Computed values

When NaSb (P21/c) is measured, the formation enthalpy is -66.2 kJ/mol, or -0.343 eV/atom.
Q: What does PET-OMat-S (machine-learned potential) give for cubic NaSb [No. 227]?
A: The ΔEf is -0.12 eV per atom.

Q: What does r2SCAN give for monoclinic InSc3O6 [No. 6]?
A: The ΔEf is -3.23 eV per atom.

Task: estimate the AM05 result for GaAlAs2 [P3m1].
Answer: ΔEf -0.36 eV per atom

Task: estimate the BLYP result for tetragonal SbGa2AlP4 [No. 115].
Answer: ΔEf -0.26 eV per atom

Q: What does revTPSS give for orthorhombic Cu3Co [No. 44] (remark: doubtful: it includes the strain energy of another functional's geometry)?
A: The ΔEf is 0.14 eV per atom.

Q: What does PBE give for hexagonal MgMn6Ga6 [No. 191] (remark: doubtful: it includes the strain energy of another functional's geometry)?
A: The ΔEf is -0.04 eV per atom.

Task: estimate the PBEsol result for orthorhombic ZrMoGeSi3 [No. 38].
Answer: ΔEf -0.42 eV per atom

Task: estimate the SCAN result for In5GaSbPAs4 [Pm] (remark: doubtful: it includes the strain energy of another functional's geometry).
Answer: ΔEf -0.26 eV per atom

Task: estimate the PBEsol result for Ga2InAl2N5 [R3m].
Answer: ΔEf -0.50 eV per atom

Q: What does SCAN give for cubic MgNiCo4O8 [No. 216] (remark: doubtful: it includes the strain energy of another functional's geometry)?
A: The ΔEf is -1.71 eV per atom.

Task: estimate the MACE-MPA-0 (machine-learned potential) result for SnGe3S2Se2 [Imm2].
Answer: ΔEf -0.26 eV per atom

Q: What does revPBE give for orthorhombic Cd5SSe2Te2 [No. 44]?
A: The ΔEf is -0.40 eV per atom.

Task: estimate the PBE+U result for cubic Eu3Pd6Ge2 [No. 229].
Answer: ΔEf -0.66 eV per atom

Q: What does PW91 give for monoclinic Sb2ScAlO6 [No. 12]?
A: The ΔEf is -2.06 eV per atom.

When PbTiO3 (tetragonal, P4mm) is measured, the formation enthalpy is -1145.2 kJ/mol, or -2.3738 eV/atom (298 K).
Task: estimate the MS2 result for cubic PbTiO3 [No. 221].
Answer: ΔEf -2.34 eV per atom

Q: What does PBEsol give for orthorhombic W2MoO9 [No. 65] (remark: doubtful: it includes the strain energy of another functional's geometry)?
A: The ΔEf is -2.06 eV per atom.